Simulation summary

[DFT (PBEsol)] BaF2 (P4/nmm, tetragonal), under uniaxial strain of -0.5% in the [110] direction: energy relative to the unstrained cell = 0.055 meV/atom, uniaxial stress, positive in tension = -0.203 GPa
[mBEEF] PdSe2 (Pa-3), +1.8% shear strain between [110] and [001]: energy relative to the unstrained cell = 0.590 meV/atom, shear stress = 0.521 GPa
[r2SCAN+D3(BJ)] Ti3PtS8 (R-3m, rhombohedral), biaxial ε∥ = +4.5%, (0001) plane: energy relative to the unstrained cell = 34.12 meV/atom, mean in-plane stress, positive in tension = 6.028 GPa
[DFT (PBEsol)] stannite-type Cu2ZnGeTe4, [001]–[100] shear strain: +2.25%: energy relative to the unstrained cell = 1.456 meV/atom, shear stress = 0.763 GPa
[MACE-MPA-0+D3(BJ) (machine-learned potential)] Mg2CdSn3O6 (Cm, monoclinic), [100]–[010] shear strain: +6.75%: energy relative to the unstrained cell = 2.214 meV/atom, shear stress = 0.599 GPa
[CHGNet 0.3.0 (machine-learned potential)] Yb3InC (Pm-3m, cubic), under uniaxial strain of -0.5% in the [111] direction: energy relative to the unstrained cell = 0.086 meV/atom, uniaxial stress, positive in tension = -0.218 GPa
[PET-OMat-S (machine-learned potential)] Al5N3PAs (Imm2, orthorhombic), +1% biaxial strain in (010), no Poisson relaxation: energy relative to the unstrained cell = 2.586 meV/atom, mean in-plane stress, positive in tension = 2.757 GPa
[r2SCAN meta-GGA] AlAsSSe3 (P1), +1.6% uniaxial strain along [010], other dimensions held: energy relative to the unstrained cell = 0.699 meV/atom, uniaxial stress, positive in tension = 0.514 GPa
[PET-MAD-S 1.6 (machine-learned potential)] IrIn2 (Fddd), +1.5% biaxial strain in the (001) plane: energy relative to the unstrained cell = 5.753 meV/atom, mean in-plane stress, positive in tension = 3.004 GPa
[DFT (PBEsol)] Zr4NbCN4 (R3m), +3.6% biaxial strain in the (0001) plane: energy relative to the unstrained cell = 44.73 meV/atom, mean in-plane stress, positive in tension = 16.33 GPa
[DFT (PBEsol)] Ge6Se5Te (C2/m, monoclinic), -3% biaxial strain in (010), no Poisson relaxation: energy relative to the unstrained cell = 21.00 meV/atom, mean in-plane stress, positive in tension = -5.439 GPa
[HSE06 hybrid DFT] RuCo6Ag3 (P3m1), +2.4% uniaxial strain along [1-100] (remark: doubtful): energy relative to the unstrained cell = 2.823 meV/atom, uniaxial stress, positive in tension = 2.749 GPa